Q: What does MACE-MPA-0 (machine-learned potential) give for RhAgNiAl₅ [#156]?
A: The enthalpy of formation is -0.40 eV per atom.

Q: What does PBEsol give for TiPdPb [F-43m] (remark: doubtful)?
A: The relative permittivity ε_r (electronic contribution, averaged over directions) is 26.39 and the long-wavelength index of refraction (isotropic average) is 5.137.

Q: What does r2SCAN give for LaNaSeSO₈ [#156]?
A: The D_calc is 3.677 g cm⁻³, the average nearest-neighbour interatomic distance is 1.705 Å and the a-axis lattice constant is 5.335 Å.

Q: What does HISS give for MnCoP₂ [#123] (pressure: 6 GPa)?
A: The average volume per atom is 9.8 Å³/atom.

Q: What does r2SCAN give for LaCuSb [#194]?
A: The enthalpy of formation is -0.93 eV per atom.

Q: What does PBEsol give for MgZnGa₂Al₂O₈ [#44] (under biaxial strain of -1.5% in the (001) plane)?
A: The average volume per atom is 9.8 Å³/atom.

Task: estimate the r2SCAN result for Sr2PtAl [R3m] (+1.2% biaxial strain in the (0001) plane).
Answer: average volume per atom 34.6 Å³/atom

Q: What does HSE06 give for SrS3 [Aea2] (+2.4% biaxial strain in the (001) plane) (remark: doubtful: two programs disagree under PBEsol)?
A: The conduction-band effective mass is 0.81 m0.

Q: What does PET-MAD-S 1.6+D3(BJ) (machine-learned potential) give for CsMg₂Cd₂As₃ [#115]?
A: The average volume per atom is 26.5 Å³/atom.

Task: estimate the PBEsol result for MoIr₃Ni₂ [#12].
Answer: average volume per atom 13.2 Å³/atom

Q: What does HSE06 give for YScAu2Sn2 [P3m1]?
A: The computed bandgap is 0.00 eV.

Q: What does SG4 give for InHBr₂ [#140] (remark: doubtful: it relaxed to a cell whose proportions differ from the given one's by over 8%)?
A: The enthalpy of formation is -0.46 eV per atom.

Task: estimate the LAK result for FeCoPdNi [#10] (under biaxial strain of -0.5% in the (001) plane).
Answer: N(E) within ~0.2 eV of E_F 0.536 states/eV per atom, ⟨v_F⟩ 4.489 10⁵ m/s, spin polarization P close to the Fermi level -52.17 % and largest on-site spin moment 3.121 Bohr magnetons

Q: What does HSE12s give for CsTmS₂ [#194]?
A: The total magnetic moment per atom is 0.50 μ_B/atom.

Task: estimate the HSE06 result for Nb₂V₂C₃ [#12].
Answer: incompressibility 251 GPa

Task: estimate the r2SCAN result for Fe3Pb2 [R-3m] (on the lattice of Fe3Sn2).
Answer: N(E) within ~0.2 eV of E_F 0.422 states/eV per atom, spin polarization P close to the Fermi level -1.64 % and largest on-site spin moment 2.495 Bohr magnetons

Q: What does optB88-vdW give for CsRb₃P₂Br₁₀ [#25]?
A: The computed E_g^dir is 2.581 eV.

Q: What does BEEF-vdW give for Pd₄CuAg [#12]?
A: The average volume per atom is 15.7 Å³/atom.

Task: estimate the MACE-MPA-0 (machine-learned potential) result for TlSnBi [#107].
Answer: average volume per atom 31.5 Å³/atom

Task: estimate the SevenNet-0 (machine-learned potential) result for UTi₂ [#227].
Answer: average volume per atom 18.7 Å³/atom

Task: estimate the r2SCAN result for RuRhCo₂Al₄ [#139] (under biaxial strain of +1.5% in the (001) plane).
Answer: strain energy per atom 6.904 meV/atom and mean in-plane stress σ_∥ (positive = tensile) 5.907 GPa

Q: What does PBEsol give for chalcopyrite MgSiAs2 [I-42d] (-3% biaxial strain in the (100) plane)?
A: The average volume per atom is 22.7 Å³/atom.

Task: estimate the r2SCAN result for Hf₄Zr₂FeAs₂ [#38] (uniaxially strained by -3% along [010]).
Answer: d_max from Zr to its first coordination shell 2.558 Å and ⟨ε_⊥⟩ 1.050 %

Q: What does r2SCAN+D3(BJ) give for NbTi₂S₂Se₄ [#156]?
A: The average volume per atom is 21.6 Å³/atom.

Q: What does PBEsol give for MgLa2SiO6 [R-3]?
A: The elastic stiffness c13 is 101.4 GPa, the elastic stiffness c33 is 352.7 GPa, the elastic stiffness c44 is 85.94 GPa, the isotropic Poisson ratio (VRH) is 0.350, the isotropic aggregate V_P is 6.295 km s⁻¹ and the aggregate shear-wave velocity V_S is 3.020 km s⁻¹.

Task: estimate the r2SCAN+rVV10 result for TiNiAl6 [C2] (-0.8% uniaxial strain along [100]).
Answer: N(E) within ~0.4 eV of E_F 0.380 states/eV per atom, strain energy per atom 0.496 meV/atom and uniaxial stress (tension positive) -1.429 GPa

Task: estimate the PET-OMat-S (machine-learned potential) result for Mn₅FeAu₂N₂ [#139].
Answer: wavenumber of the lowest-lying optical phonon at the Brillouin zone centre (negative if imaginary) 85.83 1/cm

Q: What does r2SCAN give for chalcopyrite CuAlS₂ [#122] (under biaxial strain of -2% in the (110) plane)?
A: The computed E_g^dir is 2.123 eV.
Experimentally, unstrained CuAlS2 (chalcopyrite, I-42d) has a band gap of 3.5 eV.

Q: What does PBEsol give for MoCrPt₆ [#123]?
A: The total magnetic moment per atom is 0.53 μ_B/atom.

Task: estimate the SevenNet-0 (machine-learned potential) result for MnFe₅CoGe [#6].
Answer: enthalpy of formation -0.10 eV per atom

Task: estimate the r2SCAN result for NbMoCu3Al3 [Pmm2] (-1.2% uniaxial strain along [001]).
Answer: average volume per atom 14.2 Å³/atom

Q: What does LDA give for Cd₂ZnS₂Te [#156] (uniaxially strained by +0.75% along [1-100])?
A: The strain energy per atom is 0.164 meV/atom and the uniaxial stress (tension positive) is 0.338 GPa.